interface between Sn(100) and LaScO3(010) / r2SCAN+rVV10 with HSE06 band edges / electron barrier 2.29 eV
Mn2FeRu in I4/mmm / r2SCAN+SOC / magnetic anisotropy constant 0.76 MJ/m³ / magnetic anisotropy energy 0.082 meV per magnetic atom
Pd2RhTi3 in No. 47 / r²SCAN / field gradient Vzz (Rh) -4.41 ×10²¹ V/m² / field gradient's asymmetry (Rh) 0.46 / field gradient Vzz (Pd) -2.67 ×10²¹ V/m² / field gradient's asymmetry (Pd) 0.40 / quadrupole coupling size (Pd) 42.7 MHz / highest NQR line (Pd) 12.4 MHz
Ba4Sb6O19 in No. 197, fluorine incorporated on the oxygen sublattice (FO), 2a (0, 0, 0) / r2SCAN with HSE06 band edges (remark: further charges may be stable) / transition level above valence band (+1/0) 2.73 eV
MoWS4 in No. 38, fluorine incorporated on the sulfur sublattice (FS), crystallographic site 4d, (x, y, z) = (0, 0.12, 0.33) / HSE06 / transition level above valence band (0/-1) 1.33 eV / transition level below conduction band (0/-1) 0.20 eV
Ag2GaBO4 in I-4, Ho on Ag's site, site 2a at 0 0 0 / r2SCAN with HSE06 band edges (remark: further charges may be stable; 4f levels left out) / transition level above valence band (+1/0) 2.04 eV
PtPd2Ca2 in No. 15 / r²SCAN / field gradient Vzz (Pt) -16.0 ×10²¹ V/m² / field gradient's asymmetry (Pt) 0.10
VPtGe in P21/m / r²SCAN / field gradient Vzz (Pt) -18.5 ×10²¹ V/m² / field gradient's asymmetry (Pt) 0.52
Fe2Mg3Sc2 in No. 65 / r2SCAN+SOC / orbital moments (spins along c, Fe) 0.048 μB / orbital moments (spins along a, Sc) -0.006 μB / orbital moments (spins along a, Fe) 0.047 μB
tetragonal AgInS2(101)/chalcopyrite MgGeAs2(101), coincidence cell 2 / r2SCAN+rVV10 / work of separation 0.87 J/m² / interface dipole 0.78 eV
α-vanadium pentoxide, titanium incorporated on the vanadium sublattice (Ti_V) / r2SCAN+rVV10 with HSE06 band edges / classical barrier to nonradiative capture (electron capture at charge 0) 0.14 eV
Ta2FeS4 in No. 164 / r2SCAN+SOC / orbital moments (spins along c, Fe) 0.103 μB / orbital moments (spins along c, Ta) -0.008 μB / orbital moments (spins along a, Fe) 0.065 μB / orbital moments (spins along a, Ta) 0.000 μB